Computed values

InNiLa2 [P4/mmm, no. 123] was studied in DFT (r2SCAN), where its G equals 16.2 GPa, its modulus of elasticity in tension equals 44.3 GPa, its Poisson's ratio ν equals 0.37, its mass density equals 7.13 g cm⁻³, its incompressibility K equals 55.0 GPa and its A^U equals 0.22.

Within DFT (r2SCAN), Ga2AgCa8 [C2/m, no. 12] is found to have a ħω_p of 1.79 eV, an rms electron group velocity at EF of 2.53 ×10⁵ m/s, a λ × ρ0 of 43.6 ×10⁻¹⁶ Ω m², a lowest plasma frequency ωp of 1.44 eV, a max. plasma freq. of 1.99 eV and a ρλ product along the best axis of 37.7 ×10⁻¹⁶ Ω m².

Y2ScPd2 [P4/mbm] was studied in DFT (r2SCAN), where its D(EF) equals 0.75 per eV per atom.

Within DFT (r2SCAN), LaNiIn [P-62m] is found to have a mean atomic volume of 22.4 Å³ per atom.

KHf2Te4 [C2/m] was studied in r2SCAN+rVV10, where its light transmittance τv of a 10 nm layer equals 65 %, its hyperbolic window width equals 0.58 eV and its average interband dielectric loss factor ε″ over the 800–2500 nm band equals 2.9.

Within DFT (r2SCAN), AgMg2Y3 [P4/mmm, no. 123] is found to have a minimum Y–Ag interatomic distance of 3.16 Å and a minimum Y–Mg interatomic distance of 3.26 Å.

Al5Rh4Mn [P4/mmm, no. 123] was studied in DFT (r2SCAN), where its CIE L* equals 74, its a* equals 3, its b* coordinate in CIELAB colour space equals 3 and its metric chroma C*ab equals 4.

NiCoLa4 [P2_1/m, no. 11] was studied in DFT (r2SCAN), where its electric field gradient Vzz at Co equals -11.3 ×10²¹ V/m², its EFG asymmetry (Co) equals 0.13, its Co quadrupolar coupling constant CQ (absolute value) equals 115 MHz, its Co NQR frequency ν_NQR (highest line) equals 24.6 MHz, its electric field gradient Vzz at Ni equals 10.5 ×10²¹ V/m² and its EFG asymmetry (Ni) equals 0.83.

Sn4Ti6Sc [R-3m, no. 166] was studied in DFT (r2SCAN), where its magnitude of the Ti spin magnetic moment with spin-orbit coupling equals 0.86 Bohr magnetons and its net spin magnetic moment including spin–orbit interaction equals 6.38 μB per formula unit.

Within DFT (r2SCAN), IrRhSrGe2 [P4/nmm, no. 129] is found to have a stiffness coefficient c11 of 171 GPa, a stiffness coefficient c12 of 111 GPa, a stiffness coefficient c13 of 107 GPa, a stiffness coefficient c33 of 166 GPa, a stiffness coefficient c44 of 50.2 GPa and a stiffness coefficient c66 of 48.1 GPa.

AuCsCl2 [P6_3/mmc, no. 194] was studied in r2SCAN+rVV10, where its minimum Au–Cl interatomic distance equals 2.27 Å and its minimum Cs–Cl interatomic distance equals 3.45 Å.

Within DFT (r2SCAN), ZnNi9Cr2 [P4/mmm, no. 123] is found to have a ħω_p of 3.15 eV, an rms electron group velocity at EF of 1.98 ×10⁵ m/s, a λ × ρ0 of 12.5 ×10⁻¹⁶ Ω m², a lowest plasma frequency ωp of 2.78 eV, a max. plasma freq. of 3.32 eV and a ρλ product along the best axis of 11.0 ×10⁻¹⁶ Ω m².

Bi2InGaO6 [P21/c] was studied in DFT (r2SCAN), where its mean atomic volume equals 12.7 Å³ per atom.

Within DFT (r2SCAN), MgPdPtCu [Pmmm] is found to have a C_abs/V of a small sphere in water (400–700 nm) of 17 μm²/μm³ and a C_abs/V of a small sphere in water (700–1350 nm) of 6.4 μm²/μm³.

Within DFT (r2SCAN), Nd2Zn17 [R-3m] is found to have a ρλ product along the least favorable axis of 21.9 ×10⁻¹⁶ Ω m².

Within DFT (r2SCAN), Ir4Ta3LiSb4 [I-42m, no. 121] is found to have a mean atomic volume of 19.8 Å³ per atom.

Within DFT (r2SCAN), Co2TaB3 [Pnma, no. 62] is found to have a ħω_p of 2.40 eV, an rms electron group velocity at EF of 2.35 ×10⁵ m/s, a λ × ρ0 of 22.0 ×10⁻¹⁶ Ω m², a lowest plasma frequency ωp of 2.32 eV, a max. plasma freq. of 2.45 eV and a ρλ product along the best axis of 21.5 ×10⁻¹⁶ Ω m².

Within DFT (r2SCAN), V4As2N [Pbam, no. 55] is found to have a PDOS(EF) of vanadium 3d orbitals per eV per atom of V of 0.99, a PDOS(EF) of arsenic 4s orbitals per eV per atom of As of 0.015, a PDOS(EF) of arsenic 4p orbitals per eV per atom of As of 0.085 and a PDOS(EF) of nitrogen 2p orbitals per eV per atom of N of 0.12.

Sr2InTaO6 [C2/m] was studied in DFT (r2SCAN), where its stiffness coefficient c11 equals 277 GPa, its stiffness coefficient c12 equals 91.5 GPa, its stiffness coefficient c13 equals 118 GPa, its stiffness coefficient c22 equals 270 GPa, its stiffness coefficient c23 equals 111 GPa and its stiffness coefficient c33 equals 279 GPa.

Within r2SCAN+rVV10, TlFrCl2 [R-3m, no. 166] is found to have an electric field gradient Vzz at Fr of -12.1 ×10²¹ V/m², an EFG asymmetry (Fr) of 0.00, an electric field gradient Vzz at Tl of 3.66 ×10²¹ V/m², an EFG asymmetry (Tl) of 0.00, an electric field gradient Vzz at Cl of -0.24 ×10²¹ V/m² and an EFG asymmetry (Cl) of 0.00.

Within DFT (r2SCAN), NiMg2As2 [P6_3/mmc, no. 194] is found to have a hyperbolic window width of 0.20 eV and an average interband dielectric loss factor ε″ over the 800–2500 nm band of 33.

NaPdPb [Fmmm] was studied in DFT (r2SCAN), where its hyperbolic window width equals 0.00 eV and its average interband dielectric loss factor ε″ over the 800–2500 nm band equals 19.

Within DFT (r2SCAN), perovskite CuSeO3 [Pnma] is found to have a m*_DOS (electrons) of 1.2 m_e, a CB effective density of states at room temperature of 3.2e+19 cm^-3, an energy offset of the next same-spin conduction band of 0.11 eV, an energy separation to the opposite-spin conduction band minimum of 3.17 eV, a mh of 2.8 m_e and a hole density-of-states effective mass of 4.5 m_e.

FeLiP2O7 [P2_1, no. 4] was studied in r2SCAN+U, where its G equals 47.1 GPa, its modulus of elasticity in tension equals 115 GPa, its Poisson's ratio ν equals 0.22, its mass density equals 3.04 g cm⁻³, its incompressibility K equals 60.5 GPa and its A^U equals 0.69.

Within DFT (r2SCAN), AgPdZr4 [Cmmm, no. 65] is found to have an incompressibility of 119 GPa.

Co5Fe3 [R-3m, no. 166] was studied in DFT (r2SCAN), where its D(EF) equals 0.74 per eV per atom.

Within DFT (r2SCAN), AuAgLaSr [Amm2, no. 38] is found to have an electric field gradient Vzz at Sr of 2.40 ×10²¹ V/m², an EFG asymmetry (Sr) of 0.64, a Sr quadrupolar coupling constant CQ (absolute value) of 17.7 MHz, a Sr NQR frequency ν_NQR (highest line) of 2.85 MHz, an electric field gradient Vzz at La of 5.19 ×10²¹ V/m² and an EFG asymmetry (La) of 0.42.

EuRh3C [Pm-3m] was studied in DFT (r2SCAN), where its G equals 67.2 GPa, its modulus of elasticity in tension equals 181 GPa, its Poisson's ratio ν equals 0.34, its mass density equals 10.7 g cm⁻³, its incompressibility K equals 192 GPa and its A^U equals 0.06.

Rh8MgLa3 [R3m, no. 160] was studied in DFT (r2SCAN), where its D(EF) equals 0.62 per eV per atom.

Within hybrid DFT (HSE06), WLiCl6 [P1, no. 1] is found to have a max abs(m) in W atomic spheres of 0.60 Bohr magnetons.

SnNi2Er6 [Immm, no. 71] was studied in DFT (r2SCAN), where its stiffness coefficient c11 equals 103 GPa, its stiffness coefficient c12 equals 36.9 GPa, its stiffness coefficient c13 equals 55.4 GPa, its stiffness coefficient c22 equals 103 GPa, its stiffness coefficient c23 equals 43.8 GPa and its stiffness coefficient c33 equals 103 GPa.

Within DFT (r2SCAN), AlMn6Si [P4/mmm, no. 123] is found to have a mean Mn Bader volume of 13.0 Å3, a mean Al Bader volume of 10.4 Å3 and a mean Si Bader volume of 15.9 Å3.